First-principles data

Compound & Space group & Case & Functional & Remark & Result \\
\hline
SrCaMg4In2Sn2 & Amm2 & - & DFT-LDA & - & N(E) within ~0.2 eV of E$_{F}$ 0.284 states/eV per atom \\
Fe$_{5}$Al$_{4}$Si & P4/mmm & under biaxial strain of -3% in the (110) plane & TM & - & N(E) within ~0.2 eV of E$_{F}$ 0.898 states/eV per atom; DOS spin polarization near E$_{F}$ -63.84 %; largest local magnetic moment (spin contribution) 0.724 μB \\
MgZrRu$_{4}$ & F-43m & - & LDA (VWN) & - & N(E) within ~0.2 eV of E$_{F}$ 1.182 states/eV per atom \\
MnAu2Ga & Fm-3m & - & BLYP & - & N(E) within ~0.2 eV of E$_{F}$ 0.426 states/eV per atom; ⟨v$_{F}$⟩ 7.685 10⁵ m/s; DOS spin polarization near E$_{F}$ -19.61 %; largest local magnetic moment (spin contribution) 3.979 μB \\
ScNb$_{4}$Cu & P4/mmm & fixed ScZr$_{4}$Cu cell & HSE03 & - & N(E) within ~0.2 eV of E$_{F}$ 1.295 states/eV per atom \\
ZrAuAl$_{5}$ & P4/mmm & - & r2SCAN meta-GGA & - & N(E) within ~0.2 eV of E$_{F}$ 0.422 states/eV per atom \\
Ca$_{2}$RhNiGe$_{2}$ & P-4m2 & - & HSE06 hybrid DFT & - & N(E) within ~0.2 eV of E$_{F}$ 0.666 states/eV per atom; single-crystal elastic constant C11 90.16 GPa; single-crystal elastic constant C12 -1.47 GPa; single-crystal elastic constant C13 53.79 GPa; single-crystal elastic constant C33 85.03 GPa; single-crystal elastic constant C44 39.17 GPa \\
delafossite PdCoO$_{2}$ & R-3m & - & OFR2 & - & N(E) within ~0.2 eV of E$_{F}$ 0.146 states/eV per atom \\
TiNiCuZn & F-43m & - & r2SCAN-L & - & N(E) within ~0.2 eV of E$_{F}$ 0.817 states/eV per atom; ⟨v$_{F}$⟩ 2.954 10⁵ m/s \\
Ti$_{2}$Pt$_{3}$ & I4/mmm & - & r2SCAN+SOC & - & N(E) within ~0.2 eV of E$_{F}$ 0.880 states/eV per atom \\
AlB & R3m & - & DFT-LDA & - & N(E) within ~0.2 eV of E$_{F}$ 0.196 states/eV per atom; ⟨v$_{F}$⟩ 11.44 10⁵ m/s \\
LaOs$_{2}$Si$_{2}$ & I4/mmm & - & GGA-PBEsol & - & N(E) within ~0.2 eV of E$_{F}$ 0.501 states/eV per atom; Drude plasma energy ħω_p averaged over directions 4.365 eV; unscreened plasma energy in the basal plane 3.607 eV; Drude plasma energy ħω_p along the c axis 5.579 eV; ρ × λ (directional average) 14.28 10⁻¹⁶ Ω m²; basal-plane resistivity scaling figure of merit (ρ$_{0λ}$) 20.02 10⁻¹⁶ Ω m² \\
ScHf$_{2}$N$_{2}$ & Immm & fixed ScTi$_{2}$N$_{2}$ cell & r2SCAN-L & - & N(E) within ~0.2 eV of E$_{F}$ 0.517 states/eV per atom \\
Y3Pd2Zn & P4/mmm & - & GGA-PBEsol & - & N(E) within ~0.2 eV of E$_{F}$ 0.667 states/eV per atom; G$_{VRH}$ 35.53 GPa; VRH Young's modulus 93.83 GPa; single-crystal elastic constant C11 130.6 GPa; single-crystal elastic constant C12 75.66 GPa; single-crystal elastic constant C13 61.33 GPa \\
Rh$_{3}$Cd & P6$_{3}$/mmc & - & mBEEF & doubtful & N(E) within ~0.2 eV of E$_{F}$ 0.974 states/eV per atom \\
TiNiSi$_{4}$ & R-3m & +1.5% strain along [11-20], no Poisson relaxation & DFT-LDA & - & N(E) within ~0.2 eV of E$_{F}$ 0.369 states/eV per atom; elastic strain energy 2.393 meV per atom; uniaxial stress (tension positive) 3.520 GPa \\
CuSnSb$_{2}$ & Cmmm & - & HSE06 hybrid DFT & - & N(E) within ~0.2 eV of E$_{F}$ 0.436 states/eV per atom \\
LaAgAl$_{6}$ & P4/mmm & - & r2SCAN+SOC & - & N(E) within ~0.2 eV of E$_{F}$ 0.259 states/eV per atom \\
TiNb$_{2}$Ga & P4$_{2}$/mmc & fixed TiNb$_{2}$Sn cell & HSE06 hybrid DFT & - & N(E) within ~0.2 eV of E$_{F}$ 0.995 states/eV per atom \\
Cu$_{3}$AsS$_{4}$ & P-43m & ε_[110] = +2%, uniaxial & GGA-PBEsol & - & N(E) within ~0.2 eV of E$_{F}$ 0.326 states/eV per atom; elastic strain energy 1.673 meV per atom; uniaxial stress (tension positive) 1.505 GPa \\
Cu2ZnPbO4 & C2/m & on the lattice of Cu2ZnSnO4 & DFT-LDA & - & N(E) within ~0.2 eV of E$_{F}$ 0.314 states/eV per atom \\
Zr$_{3}$In$_{2}$Si & P4/mmm & - & HSE06 hybrid DFT & - & N(E) within ~0.2 eV of E$_{F}$ 0.464 states/eV per atom \\
Na3HgF6 & R3 & at 16 GPa & r2SCAN+D3(BJ)-ATM & doubtful: the average over energy may be far from the value at the Fermi level itself, and can even change the other way & N(E) within ~0.2 eV of E$_{F}$ 0.898 states/eV per atom \\
LaYPdZn & F-43m & - & r2SCAN meta-GGA & - & N(E) within ~0.2 eV of E$_{F}$ 0.613 states/eV per atom; ⟨v$_{F}$⟩ 4.368 10⁵ m/s; Drude plasma energy ħω_p averaged over directions 4.090 eV; ρ × λ (directional average) 15.63 10⁻¹⁶ Ω m² \\
TaReS$_{3}$Se & P3m1 & - & HISS+SOC & - & N(E) within ~0.2 eV of E$_{F}$ 0.430 states/eV per atom \\
PtCd$_{3}$ & Pmmm & - & LDA (VWN) & - & N(E) within ~0.2 eV of E$_{F}$ 0.312 states/eV per atom; ⟨v$_{F}$⟩ 10.03 10⁵ m/s \\
ScPb & Cmcm & - & HSE06 hybrid DFT & - & N(E) within ~0.2 eV of E$_{F}$ 0.439 states/eV per atom; ⟨v$_{F}$⟩ 5.484 10⁵ m/s \\
Sn$_{5}$GeSi$_{3}$C & Cm & at p = 1 GPa & SG4 & - & N(E) within ~0.2 eV of E$_{F}$ 0.069 states/eV per atom \\
MgZrIrNi & F-43m & - & AM05 & - & N(E) within ~0.2 eV of E$_{F}$ 0.607 states/eV per atom; ⟨v$_{F}$⟩ 4.840 10⁵ m/s \\
Ti$_{4}$PN$_{2}$S & P-6m2 & - & SCAN & - & N(E) within ~0.2 eV of E$_{F}$ 0.390 states/eV per atom \\
Ca$_{4}$Zn & I4/m & fixed Sr$_{4}$Zn cell & GGA-PBEsol & - & N(E) within ~0.2 eV of E$_{F}$ 1.037 states/eV per atom \\
MgTi$_{5}$ & P-6m2 & at p = 15 GPa & r2SCAN+D3(BJ)-ATM & - & N(E) within ~0.2 eV of E$_{F}$ 0.793 states/eV per atom \\